First-principles data

Q: What does GGA-PBEsol give for the band of the antisymmetric Hf-O stretch of O bonded to four Hf (mixed with the antisymmetric Hf-O stretch of O bonded to three Hf; one mode per cell) at the reacting site after the step HfCl4 → HfCl3* + Cl* on m-HfO2(-111) surface without adsorbates (1.3 nm² cell) (remark: not checked against measurements; the product may have lower forms; less sure, as it couples to atoms that were held)?
A: The infrared intensity (per cell, field normal to the surface) is 0.6 km/mol.

Q: What does PBEsol ΔSCF on r2SCAN+rVV10 geometries give for an F atom (in F4S, which has no bond to the surface; bonded to S; accepting an H bond from N; one of 2 alike) of reacted SF6 (split into F4S (with no bond to the surface) and 2 × F (on Ti)) on (111) face of TiN with NH filling all positions of the missing next nitrogen layer (coverage 1.08 per nm²) (remark: its lab check passed, but had no case like this; an idealized termination; other products may be lower; a charge-transfer final state, so the main line may lie higher)?
A: The core-level F 1s binding energy (from the Fermi level, calibrated to one measured line) is 685.36 eV.

Task: estimate the HSE result for the (Zr_Al–Mg_Al) defect complex in alpha-Al2O3 (charge +1, spin 1/2, about C1 symmetry, nucleus: Al with 6 O at 1.85 to 1.96 Å, 1.94 Å from the atom with the most spin) (remark: the isotropic part lacks core polarization).
Answer: principal ²⁷Al hyperfine value (smallest in size) -11.7 MHz, principal ²⁷Al hyperfine value (middle in size) -14.1 MHz and principal ²⁷Al hyperfine value (largest in size) -14.2 MHz

Q: What does r²SCAN give for a Ga atom (bonded to 4 O; 3.05 Å from the defect) at interstitial H (charge -1; as H on metal; nearest metals In at 1.9 Å, In at 2.3 Å, Ga at 3.0 Å, Ga at 3.1 Å and In at 3.2 Å) in amorphous In-Ga oxide (In:Ga = 2:1) (remark: such values missed their lab check; a learned potential made the glass; usually not the lowest form at this charge)?
A: The quadrupole coupling C_Q of ⁷¹Ga is -13.9 MHz and the field-gradient asymmetry η is 0.82.

Q: What does RPBE on r2SCAN geometries give for Cd_N in Ti2CN [I41/amd, tetragonal] (an ordered alloy) (remark: not checked against measurements)?
A: The solution energy (against bulk Cd and N2) is 8.13 eV.

Task: estimate the r2SCAN+rVV10 result for a Si dangling bond (backed by two Si and one O) near the interface of HfO2 on Si(001) (0.6 Å into the Si from interface 2, the lower (001) face of Si against HfO2, total charge 0, reaction: Si• + H2O → Si-OH + H) (remark: one path at one site in one model; the released atom ends up bonded, not free; more than one step, with one saddle converged; not checked against measurements).
Answer: reverse barrier 1.30 eV

Task: estimate the r2SCAN+rVV10 result for a shorted capacitor of polar (Pca21) Hf0.5Zr0.5O2 (001) between W(110) electrodes (8 cation planes thick, ordered alloy, bcc W strained to fit the film, abrupt single-domain model, polarization counted from cubic fluorite, with Sc in place of all the outermost cations and 1/2 O removed for each outermost cation at its top interface, polarized away from the top interface, at the interface that the polarization points toward) (remark: not checked against measurements).
Answer: areal density of contacts from the film's Hf to the electrode's W 15.1 per nm², shortest length of contacts from the film's Hf to the electrode's W 2.87 Å and mean length of contacts from the film's Hf to the electrode's W 3.32 Å

Q: What does r2SCAN-D4//ωB97X-D3(BJ) give for the exchange reaction MoHCl3(g) + AlH3(g) → MoH2Cl2(g) + AlH2Cl(g) (remark: not checked against measurements)?
A: The reaction enthalpy at 298 K is -18.4 kJ/mol.

Task: estimate the PBEsol on HSE06 geometries result for the (V_Si–Bi_Si) defect complex in Si (charge +1, spin 1, about Cs symmetry, nucleus: Si with 4 Si at 2.36 Å, 5.92 Å from the atom with the most spin, mean of 2 alike) (remark: the ground state is unsure; not a gapped ground state in this method).
Answer: net spin on the atom (in its Voronoi cell) 0.017 electrons

Q: What does binary-encounter-Bethe (BEB) theory on G0W0 levels//ωB97X-D3(BJ) give for gaseous SiMe3(NHtBu) (name: (tert-butylamino)trimethylsilane) (remark: not checked against measurements)?
A: The total electron-impact ionization cross section at 70 eV is 27.6 Å², the total electron-impact ionization cross section at 100 eV is 26.6 Å², the total electron-impact ionization cross section at 200 eV is 20.7 Å², the total electron-impact ionization cross section at 500 eV is 12.0 Å² and the total electron-impact ionization cross section at 1000 eV is 7.21 Å².

Q: What does r2SCAN ΔSCF on r2SCAN+rVV10 geometries give for a surface O atom (bonded to 2 La, and to Zr of the adsorbate; 0.2 Å below the adsorbate-free surface's top heavy atom; one of 2 alike) beside the adsorbed product of the step O-H* + O-Zr(NEtMe)3* → (O)2Zr(NEtMe)2* + HNEtMe (earlier: Zr(NEtMe)4 binds at O-H and loses NEtMe as HNEtMe) on hexagonal La2O3(0001) hydroxylated to 10.0 OH groups/nm² (coverage 0.83 per nm²) (remark: its lab check passed, but had no case like this; one of several forms of this termination; the surface is metastable, as it has a lower form; the substrate's O line converged slowly; the product may have lower forms; a little less sure, as it converged slowly)?
A: The core-level O 1s binding-energy shift (relative to the substrate's own line) is 0.35 eV and the final-state (screening) part of the O 1s shift (relative to the substrate's own line) is 0.21 eV.

Task: estimate the r2SCAN-D4/SMD//B3LYP-D4 result for the cleavage of the Sc–O bond by H3PO4 in water for the ScF2(H2O)-OSc(OH)2(H2O) cluster model of Sc2O3 (3 further explicit waters, etchant at 1 mol/L, a path on which the metal first binds the new group) (remark: this method missed its lab check; the change with temperature is unreliable; the metal has fewer neighbors than in many solids, so may react far more easily than its film; the metal may hold too few waters; ωB97M-V's barriers on metals are below measured ones; forms with a further bridge, which can be much lower, were left out).
Answer: log10 of the Eyring rate per bond in s⁻¹ (80 °C, 1 mol/L of etchant) 6.9 and log10 of the Eyring rate per bond in s⁻¹ (160 °C, 1 mol/L of etchant) 7.8

Task: estimate the rev-vdW-DF2//r2SCAN+rVV10 result for the etch step *NH2 + *NH → *N + NH3(g) (NH3 forming from NH2 and a neighbouring NH; once the site has reacted with 3 HBr) on clean β-Mo2N(001) surface (1.44 nm² cell) (remark: not checked against measurements; its electronic state is in doubt; other bonds change too; r2SCAN+rVV10's magnetism here may be an artefact; the initial surface may have a lower form; the surface is metastable, as it has a lower form).
Answer: reaction energy (to the separated products) 1.33 eV and reaction energy (to the adsorbed products, before desorption) 0.29 eV

Q: What does rev-vdW-DF2 give for Nb-doped Rh(100) (one substitutional dopant, site 1.8 Å below the surface)?
A: The height of Nb above the clean surface's top atoms is -1.74 Å, the displacement of Nb from the lattice site is 0.09 Å, the distance from Nb to the nearest Rh is 2.61 Å, the Bader charge of Nb is 1.42 e and the largest displacement of a host atom is 0.04 Å.

Q: What does TASK give for a Ge dangling bond (backed by three Ge) near the interface of GeO2 on Ge(110) (0.9 Å into the Ge from interface 1) (remark: one site in one model; shallow levels aren't counted)?
A: The stable charge across the gap of Ge is -1 e.

Q: What does GGA-PBEsol give for the band of the bend of NH bonded to two Si (mixed with the torsion of OH bonded to Si; the lower in wavenumber of 2 such; one mode per cell) at the reacting site before the step O-H* + Hf(NMe2)4 → O-Hf(NMe2)3* + HNMe2 on β-Si3N4(0001) with 6.0 OH/nm² and 6.0 NH/nm² (1.5 nm² cell) (remark: not checked against measurements; rough, from few k-points)?
A: The infrared intensity (per cell, summed over both in-plane directions) is 40 km/mol.

Task: estimate the r²SCAN result for an O atom (bonded to 1 In and 3 Ga; 2.97 Å from the defect) at an O vacancy holding one H (charge -1; as H on metal; the missing O was bonded to 3 Ga; nearest metals Ga at 1.8 Å, Ga at 1.8 Å, Ga at 2.6 Å, Ga at 3.4 Å and Ga at 3.5 Å) in amorphous In-Ga-O with In:Ga = 1:5 (remark: such values missed their lab check; a learned potential made the glass; metals trap two of the electrons, and in HSE06 such forms are almost never as stable as charge +1; includes a lasting rearrangement of the glass).
Answer: quadrupole coupling C_Q of ¹⁷O 3.32 MHz and field-gradient asymmetry η 0.34

Q: What does harmonic transition-state theory on r2SCAN+rVV10//rev-vdW-DF2 give for the Si3H8* → SiH3SiHSiH3* + H* step on Si-terminated TaSi2(10-12) at a CH3 precoverage of 7.9 nm⁻² (1.53 nm² cell) (remark: the same calculation in rev-vdW-DF2 missed its lab check on clean surfaces' barriers; the surface itself rearranges; the layer rearranges into a higher form than its reference, and a lower one may exist; an adsorbed state may be short-lived; the layer has a lower arrangement that the search missed; the saddle has no imaginary mode on a rigid slab; counts from the reactant's rearranged layer; the top may be too high, as its layer is in a higher form than the reactant's; the saddle is mainly another motion than the bond's breaking; further bonds break past the saddle)?
A: The log10 of the backward rate constant in s⁻¹ (300 °C, per site at unit coverages) is -7.7.

Q: What does PW6B95-D3(BJ)//ωB97X-D3(BJ) give for the gas-phase abstraction Ru(butadiene)(ethylbenzene) + NH2 -> Ru(cyclo[C(CHCH3)CHCHCHCHCH])(CH2CHCHCH2) + NH3 (PhEt: ethylbenzene) (remark: the same calculation in ωB97M-V missed its lab check on transition metals' reaction enthalpies)?
A: The reaction enthalpy at 298 K is -80.5 kJ/mol.

Q: What does HSE06 ΔSCF on r2SCAN geometries give for the (Sr_Hf–N_O) defect complex in ordered Hf0.5Zr0.5O2 [Pc, monoclinic] (polar orthorhombic phase, Hf and Zr in alternate (001) planes, charge +1, on the O site with 2 Hf at 2.04 to 2.13 Å and 1 Zr at 2.17 Å, atom: O with 1 N at 1.46 Å, 1 Hf at 2.10 Å, 1 Zr at 2.31 Å and 1 Sr at 2.49 Å, 1.5 Å from the defect) (remark: such values missed their lab check)?
A: The core-level O 1s binding-energy shift (relative to the same site in the perfect crystal) is 2.47 eV and the core-level O 1s binding-energy shift (relative to the mean over O's sites in the perfect crystal) is 2.23 eV.

Task: estimate the RPBE result for S_i in Co [Fm-3m, cubic] (ferromagnetic, most stable site, S next to 6 Co).
Answer: Bader charge of S -0.71 e, Bader volume of S 11.9 Å³, magnetic moment of S 0.02 μB and change in total magnetic moment from the perfect crystal -4.6 μB

Q: What does r²SCAN give for a Ga atom (bonded to 4 O at 1.82 to 1.93 Å) in amorphous Ga-Zn-O with Ga:Zn = 1:5 (defect-free, quenched sample 6) (remark: such values missed their lab check; a learned potential made the glass)?
A: The quadrupole coupling C_Q of ⁷¹Ga is 17.5 MHz and the field-gradient asymmetry η is 0.59.

Task: estimate the r²SCAN result for interstitial H near the HfO2/In-terminated InAs(001) interface (4.7 Å into the amorphous HfO2 from interface 2, the lower cation-terminated (001) face of InAs against HfO2, bonded to 1 O at charge +1, bonded to 2 Hf at charge -1, Fermi level at the VBM of InAs, against H2 molecules) (remark: one site in one model; not checked against measurements).
Answer: formation energy (charge +1) -0.24 eV, formation energy (charge 0) 2.19 eV and formation energy (charge -1) 1.52 eV

Q: What does r2SCAN+rVV10 give for the reaction OH* + AcOH → OAc* + H2O (surface group's replacement) on hydroxylated bixbyite In2O3(111) with 3.4 bridging OH/nm² (1.78 nm² cell) (remark: not checked against measurements; no saddle was found; the barrier from the intact adsorbed state is unknown; the product isn't quite the equation's)?
A: The activation barrier (from the start of the path) is 0.00 eV and the overall barrier (largest rise from any state to a later one, desorption included) is 0.81 eV.